Q: What does DFT (r2SCAN) give for a La-for-Al substitution (LaAl) in cubic aluminum phosphide (neutral)?
A: The on-site force constant of La (in any direction) is 9.7 eV/Å².